Calculated properties

According to rev-vdW-DF2, CH₃CH₂CH/Mo(321) has a Bader charge on the adsorbate (net) of -0.77 e, a Δφ on adsorption at 1.11 nm² per adsorbate of -0.34 eV and a harmonic ν_max of the adsorbate of 3006 cm⁻¹. According to r2SCAN+rVV10, HNEt2 adsorbed on bare Cu(111) (molecular adsorbate, areal density 1.14 nm⁻²) has a Bader charge on the adsorbate (net, positive for electron loss) of 0.06 e and a ΔΦ of -1.31 eV. At the rev-vdW-DF2 level, RhCl(CO)₂ on the (111) surface of rhodium precovered with 6.0 CH₃ species per nm² (cell cross-section 1.01 nm^2) (remark: the search may have missed a lower arrangement of the layer) shows a Bader charge on the adsorbate (net) of -0.51 e, a Δφ on adsorption of 0.65 eV and a harmonic ν_max of the adsorbate of 1987 cm⁻¹. At the rev-vdW-DF2 level, Ru(CH3C(O)CHC(CH2)O)(acac)(CO)2 adsorbed on Ru(10-11) (acac: acetylacetonate) shows a Bader charge on the adsorbate (net) of -1.69 e, a Δφ on adsorption at 1.59 nm² per adsorbate of -0.99 eV and a harmonic ν_max of the adsorbate of 3113 cm⁻¹. At the r2SCAN+rVV10 level, AlMe3 adsorbed on amorphous SiO2 with 2.1 OSiMe3 and 2.1 OH per nm² (molecular adsorbate, areal density 0.69 nm⁻²) (remark: distant slab atoms move, so it may depend on the cell's size; one small patch, and a learned potential made the glass; the surface is metastable, as it has a lower form) shows a Bader charge on the adsorbate (net, positive for electron loss) of 0.02 e and an adsorption-induced vacuum level shift of 0.44 eV. According to rev-vdW-DF2, Ta(HN(CH3)2)(NH) adsorbed on N-terminated ε-TaN(10-11) has a Bader charge on the adsorbate (net) of -0.07 e, a Δφ on adsorption at 1.12 nm² per adsorbate of -1.22 eV and a harmonic ν_max of the adsorbate of 3333 cm⁻¹. At the rev-vdW-DF2 level, CH₃C(C)OH/Ir(211) shows a Bader charge on the adsorbate (net) of -0.16 e, a Δφ on adsorption at 1.09 nm² per adsorbate of -0.42 eV and a harmonic ν_max of the adsorbate of 3296 cm⁻¹. At the rev-vdW-DF2 level, PO on Al/Rh-terminated RhAl(110) shows a Bader charge on the adsorbate (net) of -0.65 e, a Δφ on adsorption at 1.01 nm² per adsorbate of 0.21 eV and a harmonic ν_max of the adsorbate of 828 cm⁻¹. At the rev-vdW-DF2 level, AlH₂ on Al-terminated Al₃Ti(110) shows a Bader charge on the adsorbate (net) of -0.61 e, a Δφ on adsorption at 1.4 nm² per adsorbate of 0.17 eV and a harmonic ν_max of the adsorbate of 1828 cm⁻¹. According to r2SCAN+rVV10, NEt3 adsorbed on bare RuO2(110) (molecular adsorbate, areal density 0.85 nm⁻²) (remark: the slab's magnetism is unchecked; the slab's magnetism is probably much exaggerated) has a Bader charge on the adsorbate (net, positive for electron loss) of 0.26 e, a ΔΦ of -1.10 eV and an adsorbate spin magnetic moment from Hirshfeld partitioning (absolute value) of 0.00 μ_B. According to r2SCAN+rVV10, CF₃COOH/O-terminated TiN(111), the O filling every site of the would-be next N layer (molecular adsorbate, areal density 1.08 nm⁻²) (remark: an idealized termination; at best metastable, as a reacted form is lower in r2SCAN+rVV10) has a Bader charge on the adsorbate (net, positive for electron loss) of -0.01 e and a ΔΦ of 0.22 eV. According to r2SCAN+rVV10, CF on clean α-Al₂O₃(0001) (molecular adsorbate, areal density 0.73 nm⁻²) (remark: at best metastable, as a reacted form is lower in r2SCAN+rVV10) has a Bader charge on the adsorbate (net, positive for electron loss) of -0.26 e, an adsorption-induced vacuum level shift of 0.17 eV and an adsorbate spin magnetic moment from Hirshfeld partitioning (absolute value) of 0.77 μ_B. According to rev-vdW-DF2, CH2 adsorbed on Si-terminated NbSi2(10-12) has a Bader charge on the adsorbate (net) of -1.31 e, a Δφ on adsorption at 1.53 nm² per adsorbate of -0.19 eV and a harmonic ν_max of the adsorbate of 2968 cm⁻¹. At the r2SCAN+rVV10 level, AsH₃ on pristine rutile-type TiO₂(110) (molecular adsorbate, areal density 0.87 nm⁻²) shows a Bader charge on the adsorbate (net, positive for electron loss) of 0.12 e and an adsorption-induced vacuum level shift of -0.60 eV. At the r2SCAN+rVV10 level, GaEt3 adsorbed on Ge(100)-(2×1), with one H on each dimer atom (molecular adsorbate, areal density 0.78 nm⁻²) shows a Bader charge on the adsorbate (net, positive for electron loss) of -0.07 e and an adsorption-induced vacuum level shift of 0.12 eV. According to r2SCAN+rVV10, NH₃ on hydroxylated β-Ga₂O₃(010) with 5.8 nm⁻² terminal and 5.8 nm⁻² bridging OH (molecular adsorbate, areal density 0.73 nm⁻²) has a Bader charge on the adsorbate (net, positive for electron loss) of 0.12 e and an adsorption-induced vacuum level shift of -0.39 eV. According to rev-vdW-DF2, CH₃N(CH₂)CCHN(CH₂)CH₂ on δ-Ni₂Si(100), Ni-terminated, in the b < a < c axis setting has a Bader charge on the adsorbate (net) of -0.45 e, a Δφ on adsorption at 1.05 nm² per adsorbate of -1.03 eV and a harmonic ν_max of the adsorbate of 3081 cm⁻¹. At the rev-vdW-DF2 level, CH₂CNHC on Co/Si-terminated CoSi(100) shows a Bader charge on the adsorbate (net) of -1.34 e, a Δφ on adsorption at 1.17 nm² per adsorbate of -0.40 eV and a harmonic ν_max of the adsorbate of 3364 cm⁻¹. According to rev-vdW-DF2, Mo(NH2)F6 adsorbed on Mo/N-terminated β-Mo2N(001) has a Bader charge on the adsorbate (net) of -1.60 e, a Δφ on adsorption at 1.08 nm² per adsorbate of 1.59 eV and a harmonic ν_max of the adsorbate of 3406 cm⁻¹. At the rev-vdW-DF2 level, CCHCHCHO adsorbed on W(110) shows a Bader charge on the adsorbate (net) of -1.88 e, a Δφ on adsorption at 1.14 nm² per adsorbate of -0.43 eV and a harmonic ν_max of the adsorbate of 3051 cm⁻¹. At the rev-vdW-DF2 level, CH₂CCHC adsorbed on the ScSi (010) face terminated by scandium and silicon (c axis shortest, b axis longest) shows a Bader charge on the adsorbate (net) of -1.99 e, a Δφ on adsorption at 1.16 nm² per adsorbate of 0.39 eV and a harmonic ν_max of the adsorbate of 3012 cm⁻¹. At the rev-vdW-DF2 level, PF/Pt(111) shows a Bader charge on the adsorbate (net) of 0.47 e, a Δφ on adsorption at 1.29 nm² per adsorbate of -0.06 eV and a harmonic ν_max of the adsorbate of 838 cm⁻¹. At the rev-vdW-DF2 level, C₂H₄ on Al-terminated theta-phase CuAl₂(001) with a preadsorbed C₂H₅ density of 4.1 × 10¹⁴ cm⁻² (cell cross-section 1.46 nm^2) (remark: the surface itself rearranges) shows a Bader charge on the adsorbate (net) of -1.35 e, a Δφ on adsorption of 0.00 eV and a harmonic ν_max of the adsorbate of 2941 cm⁻¹. According to r2SCAN+rVV10, CH₄ on amorphous Si₂N₂O with 1.7 NH₂/nm², 3.4 OH/nm² and 3.4 NH/nm² (molecular adsorbate, areal density 0.85 nm⁻²) (remark: one small patch, and a learned potential made the glass; the surface is metastable, as it has a lower form) has a Bader charge on the adsorbate (net, positive for electron loss) of 0.00 e and an adsorption-induced vacuum level shift of -0.02 eV.